{"compound": "Hf0.5Zr0.5O2:Ca,Nb (6.25 and 12.5 cat%, respectively) in the monoclinic P21/c phase", "system": "no applied stress, one SQS realization with cell contents Hf13Zr13Nb4Ca2O64", "method": "r2SCAN+rVV10", "remark": "not checked against measurements", "mean optical permittivity": 4.87}
{"compound": "nitrogen on the oxygen sublattice at the 180-degree (11-20) domain wall in R3c-phase LiNbO3", "system": "Y wall, defect charge -1, fractional position (0.875, 0.25, 0.625) in the non-polar parent's rhombohedral cell, areal density one defect per 82 Å²", "method": "r2SCAN on r2SCAN+rVV10 geometries", "remark": "not checked against measurements", "barrier for the same area of wall without the defect [eV]": 0.214}
{"compound": "α-cristobalite SiO2(101) with 4.9 single silanols per nm²", "system": "etch step (*O)3HfF + HF(g) → (*O)2HfF2···*OH (HF adding across the Hf-O back bond; Hf in place of the reacting Si atom), 1.63 nm² cell", "method": "transition-state theory on HSE06-D3(BJ)//r2SCAN+rVV10 with a ωB97M-V cluster correction", "remark": "r2SCAN+rVV10 missed its lab check on barriers; a lower path may exist", "log10 of the rate of crossing the barrier in s⁻¹ (from the gas at 1 Torr, per free site, 600 °C)": 4.7, "log10 of the rate constant of crossing the barrier in s⁻¹ (from the adsorbed state, 25 °C)": 5.1, "log10 of the rate constant of crossing the barrier in s⁻¹ (from the adsorbed state, 250 °C)": 8.5, "log10 of the rate constant of crossing the barrier in s⁻¹ (from the adsorbed state, 600 °C)": 10.4}
{"compound": "indium gallium oxide (amorphous, 2 In per 1 Ga)", "system": "48 In atoms, quenched sample no. 1, free of defects", "method": "HSE06 on r2SCAN geometries", "remark": "such values missed their lab check, which had only other elements; a learned potential made the glass", "mean size of the quadrupole coupling C_Q of ¹¹⁵In (over all) [MHz]": 207, "mean size of the quadrupole coupling C_Q of ¹¹⁵In (over the 18 bonded to 5 O) [MHz]": 220, "mean size of the quadrupole coupling C_Q of ¹¹⁵In (over the 27 bonded to 6 O) [MHz]": 197}
{"compound": "perovskite compound SrHfO3", "system": "epitaxial (001) film, -1% in-plane biaxial strain, P21/m symmetry, axes apc ≤ bpc", "method": "DFT-LDA", "remark": "the same calculation in PBEsol on the r2SCAN+rVV10 structure missed its lab check", "optical permittivity along a": 4.47, "optical permittivity along b": 4.44, "optical permittivity along c": 4.49}
{"compound": "gaseous AlCl(NEtMe)", "system": "name: chloro(ethylmethylamido)aluminium", "method": "binary-encounter-Bethe (BEB) theory on Hartree-Fock orbitals with an ωB97M-V threshold", "remark": "not checked against measurements", "peak total electron-impact ionization cross section [Å²]": 16.3, "electron energy at the peak of the ionization cross section [eV]": 70}
{"compound": "adsorbed Ir monomer on Cu(111) stretched biaxially by 1.5%", "method": "transition-state theory on PBEsol with r2SCAN+rVV10's prefactor", "remark": "not checked against measurements; functionals disagree on its spin; only a scale, as the barrier is under 3 kT", "rate per path of hopping in the easiest direction (100 °C) [s⁻¹]": 9.7e+10, "rate per path of hopping in the easiest direction (250 °C) [s⁻¹]": 2.2e+11, "rate per path of hopping in the easiest direction (400 °C) [s⁻¹]": 3.3e+11}
{"compound": "reaction Al(N(CH3)2)2(iPr-amd)* → Al(N(CH3)2)2* + iPr-amd* on Al-terminated θ-CuAl2(001)", "system": "iPr-amd: N,N'-diisopropylacetamidinate", "method": "r2SCAN+rVV10//rev-vdW-DF2", "remark": "the same calculation in rev-vdW-DF2 missed its lab check; the surface itself rearranges; a much lower path may exist; DFT didn't follow the whole path", "activation barrier from the adsorbed reactant [eV]": 2.40, "energy of the transition state relative to the gas-phase reactant [eV]": -0.03}
{"compound": "gas-phase reaction HfCpCl3 + Si(CH3)(OSiH3)3 → Hf(CH3)Cl3 + Si(OSiH3)3(cyclo[CHCHCHCHCH])", "system": "second reactant: a molecular model of a methyl; surface modeled: a low-k organosilicate", "method": "PW6B95-D3(BJ)//ωB97X-D3(BJ)", "remark": "not checked against measurements; another of the model's groups binds in the highest saddle, which may lie too low; part of the path wasn't followed, so the barrier may be higher", "activation enthalpy at 298 K (from separated reactants, singlet path) [kJ/mol]": 214.4}
{"compound": "aqueous-phase reaction of HF2⁻ with GeH2(OH)-GeH3 (Ge cluster model) that breaks the Ge-Ge bond", "system": "3 added explicit waters, c(etchant) = 1 mol/L, associative path instead of the lowest path located", "method": "LC-ωPBE-D3(BJ)/SMD//B3LYP-D4", "remark": "this method missed its lab check; ωB97M-V's barriers for Ge and SiGe are far above those from measured etch rates", "Gibbs energy barrier at 25 °C (largest rise from the reactants or any minimum reached first) [kJ/mol]": 144.1}
{"compound": "the gas-phase dissociation ZnMeI → ZnMe + I", "method": "B2GP-PLYP-D3(BJ)//ωB97X-D3(BJ)", "remark": "not checked against measurements", "bond dissociation energy at 0 K [eV]": 3.45}
{"compound": "CH3NH2* → CH2NH2* + H* on Mo(111)", "method": "RPBE//rev-vdW-DF2", "activation barrier from the adsorbed reactant [eV]": 0.92, "energy of the transition state relative to the gas-phase reactant [eV]": 0.20}
{"compound": "gaseous FeI2(CO)", "system": "name: carbonyldiiodoiron", "method": "ωB97M-V without VV10//ωB97X-D3(BJ)", "remark": "not checked against measurements", "mean static electronic polarizability [Å³]": 17.5}
{"compound": "aqueous Si–N cleavage of the SiF3-NHSiH3 cluster model of SiN_x with water as the reactant and NH3 as the promoter", "system": "3 additional explicit water molecules, 1 M etchant, associative mechanism", "method": "ωB97M-V/C-PCM//B3LYP-D4", "remark": "this method missed its lab check", "Gibbs energy of the product complex relative to the separated reactants (25 °C) [kJ/mol]": -61.1}
{"compound": "single N-for-O substitution in an amorphous oxide with cation composition In:Ga:Zn = 1:4:1", "system": "on a threefold-coordinated O site with Ga neighbors at 1.81, 1.93 and 1.94 Å in the pristine host", "method": "HSE06 (relaxed in HSE06)", "remark": "a learned potential made the glass; not checked against measurements, and a related check on crystals missed; one site in one model; includes a lasting rearrangement of the glass", "transition level below conduction band (0/-1) [eV]": 1.76, "transition level above valence band (+1/-1) [eV]": 1.82, "transition level above valence band (0/-1) [eV]": 1.49}
{"compound": "oxygen-vacancy–hydrogen complex near the interface of an amorphous Al2O3 film on amorphous InGa3Zn2O8", "system": "a-InGa3Zn2O8 side of interface 1, d = 0.3 Å", "method": "HSE06 hybrid DFT", "remark": "one site in one model; the passivant doesn't stay bonded at the defect; its depth differs with its charge", "net spin moment (charge state +2) [μB]": 1, "length of the H atom's shortest bond, to O (charge state +2) [Å]": 0.970, "intrinsic atomic orbital (IAO) charge of the H atom (charge state +2) [e]": 0.39, "largest Hirshfeld spin of one atom, on Ga (charge state +2) [μB]": 0.27}
{"compound": "freestanding (110)-oriented cubic fluorite CeO2 (Fm-3m) film 8 cation layers thick", "system": "6 H2O adsorbed on each surface per 42 Å² cell", "method": "one-shot HSE06 on r2SCAN+rVV10 orbitals and geometries", "remark": "not checked against measurements; some molecules are loosely bound and turn easily; sensitive to the arrangement of H; the k-mesh can miss a band edge", "ionisation energy (mean of both faces) [eV]": 7.64}
{"compound": "an isolated pair of neutral Ca and Re atoms", "system": "lowest electronic state found, the interaction energy over the bare nuclei's repulsion", "method": "scalar-relativistic r2SCAN", "remark": "not checked against measurements", "screening function (0.3 Å apart)": 0.119, "screening function (0.35 Å apart)": 0.0925, "screening function (0.4 Å apart)": 0.0726, "screening function (0.45 Å apart)": 0.0572, "screening function (0.5 Å apart)": 0.0457, "screening function (0.6 Å apart)": 0.0302}
{"compound": "cyclo-[CH2CH2CH2CHCH] on Si-terminated Mo3Si(110)", "method": "detailed balance with unit sticking on r2SCAN+rVV10//rev-vdW-DF2", "remark": "the same calculation in rev-vdW-DF2 missed its lab check on binding energies", "log10 of the desorption rate constant in s⁻¹ (200 °C)": 8.8, "log10 of the desorption rate constant in s⁻¹ (300 °C)": 10.4, "log10 of the desorption rate constant in s⁻¹ (400 °C)": 11.4}
{"compound": "H interstitial in amorphous Ga-Zn-O (Ga:Zn = 1:1)", "system": "S7 (162-atom structural model)", "method": "r2SCAN + transition-state theory", "remark": "a learned potential made the glass; the activation energy is too high, to judge by measurements", "log10 of the defect's diffusivity in cm²/s (at 100 °C, Fermi level at the conduction band minimum, with trapping at charge -1)": -18.6, "log10 of the defect's diffusivity in cm²/s (at 200 °C, Fermi level at the conduction band minimum, with trapping at charge -1)": -15.0, "log10 of the defect's diffusivity in cm²/s (at 300 °C, Fermi level at the conduction band minimum, with trapping at charge -1)": -12.6, "log10 of the defect's diffusivity in cm²/s (at 400 °C, Fermi level at the conduction band minimum, with trapping at charge -1)": -11.0}
{"compound": "gas-phase ligand exchange Pt(MeCp)(CH3)3 + SiH2Cl2 → PtH(MeCp)(CH3)2 + SiHCl2CH3", "method": "transition-state theory with Eckart tunneling on r2SCAN-D4//ωB97X-D3(BJ)", "remark": "not checked against measurements; part of the path wasn't followed, so the barrier may be higher", "log10 of the rate constant in cm³ molecule⁻¹ s⁻¹ (100 °C, high-pressure limit)": -33.8, "log10 of the rate constant in cm³ molecule⁻¹ s⁻¹ (200 °C, high-pressure limit)": -30.1, "log10 of the rate constant in cm³ molecule⁻¹ s⁻¹ (300 °C, high-pressure limit)": -27.6, "log10 of the rate constant in cm³ molecule⁻¹ s⁻¹ (400 °C, high-pressure limit)": -25.9}
{"compound": "ZrO2:Cd (9.38 cat%) in the monoclinic P21/c phase with compensating V_O on 4.69% of sites", "system": "no applied stress, one SQS realization with cell contents Zr29Cd3O61", "method": "HSE06 hybrid DFT", "remark": "not checked against measurements", "shortest edge of the pseudocubic cell [Å]": 5.175, "middle edge of the pseudocubic cell [Å]": 5.180, "longest edge of the pseudocubic cell [Å]": 5.327}
{"compound": "Ge_Si defect 3.0 Å beneath the Co/Si-terminated (100) surface of CoSi", "method": "rev-vdW-DF2", "remark": "this method missed its lab check on pure metals; the clean slab may be magnetic", "substitution energy (Ge taken from solid Ge, Si returned to solid Si) [eV]": 0.93}
{"compound": "HfO2 glass", "system": "reaction Hf-O + NH3 → Hf-NH2 + H-O of one molecule with one Hf-O bond, a single bond of length 3.55 Å selected for low TS energy, target Hf bound to 6 O, departing O bound to 3 Hf at 85°, 95° and 126° from the bond", "method": "PBE0-D3(BJ) on r2SCAN+rVV10 geometries", "remark": "barely checked against measurements; a learned potential made the glass; other bonds change too; probably about 0.2 eV too low, to judge by coupled cluster on molecules; the search is unsure in glasses with a metal; the attacked bond doesn't fully break; counted from a lower form of the glass", "transition-state energy (relative to the free gas and the empty glass) [eV]": 0.64}
{"compound": "indium gallium oxide (amorphous, 1 In per 2 Ga)", "system": "O atom (bonded to 1 In and 2 Ga; 2.34 Å from the defect) at interstitial H (charge -1; as H on metal; nearest metals In at 1.8 Å, Ga at 1.9 Å, Ga at 3.2 Å, In at 3.3 Å and Ga at 3.7 Å)", "method": "LAK on r2SCAN geometries", "remark": "such values missed their lab check; a learned potential made the glass; usually not the lowest form at this charge; the sign means little, as η is near 1", "quadrupole coupling C_Q of ¹⁷O [MHz]": -4.54}
{"compound": "otherwise H-passivated Si(001)-2×1 surface with rebonded SB steps", "system": "reaction GeH4(g) → GeH3* + H* (dissociative adsorption; GeH3 goes to the Ge atom and H to the Si atom) at two neighbouring rebonded atoms at a step's foot (bare Si and bare Ge), slab model with a 4.73 nm² lateral cell", "method": "r2SCAN+rVV10", "zero-point correction to the activation barrier (from the adsorbed state) [eV]": -0.04, "zero-point correction to the transition-state energy (relative to the separated reactants) [eV]": -0.02, "zero-point correction to the adsorption energy before reaction [eV]": 0.02, "zero-point correction to the reaction energy (from the separated reactants to the product) [eV]": 0.04}
{"compound": "Zn/Hf co-substituted wurtzite GaN with cation-site fractions of 25% Zn and 25% Hf", "system": "σ = 0, Ga24Zn12Hf12N48 SQS (one configuration), homogeneous P reversal, wurtzite → h-BN-like → inverted wurtzite", "method": "GGA-PBEsol", "remark": "the same calculation in r2SCAN+rVV10 missed its lab check; real films switch at far lower fields", "intrinsic coercive field from the path's steepest slope (forward) [MV/cm]": 16.1, "intrinsic coercive field from the path's steepest slope (backward) [MV/cm]": 16.9}
{"compound": "CuCl(110) slab", "system": "ligand transfer Cl* + CF3COOH → CF3COO* + HCl, which hands CF3COO to a top Cu atom (originally bonded to 3 Cl), periodic surface cell, 1.60 nm² in area", "method": "r2SCAN+rVV10", "remark": "the ligand ends on another atom; the whole slab distorted, so it may not be the real surface", "O-Cu distance in the product between the atoms that were meant to bond [Å]": 4.11}
{"compound": "gaseous Hf(OMe)2⁺", "system": "doublet, cation of: dimethoxohafnium", "method": "ωB97X-D3(BJ)", "zero-point energy [eV]": 2.292}
{"compound": "gas-phase reaction W(CO)5(thf) → W(CO)5 + THF", "system": "thf: tetrahydrofuran", "method": "CCSD(T)//PBE0-D3(BJ)", "bond dissociation enthalpy at 298 K [kJ/mol]": 124.7}
{"compound": "clean m-ZrO2(-111)", "system": "Si atom (in Cl4Si2; bonded to 2 Cl and Si, and to O of the surface; one of 2 alike) of reacted Si2Cl6 (split into Cl4Si2 (on O and Zr) and 2 × Cl (on Zr)), coverage = 0.75/nm2", "method": "PBEsol ΔSCF on r2SCAN+rVV10 geometries", "remark": "not checked against measurements; other products may be lower", "core-level Si 2p3/2 binding-energy shift (relative to Si bonded to 3 Cl and Si in gaseous Si2Cl6) [eV]": -1.39}
{"compound": "isolated Cu atom dissolved interstitially in a-C:H (H atomic fraction 36%)", "system": "in the 0 charge state, mean over the most stable site of each cell", "method": "r2SCAN meta-GGA", "remark": "this method missed its lab check; the glass is a bond-switching model", "distance from Cu to its nearest atom [Å]": 2.00}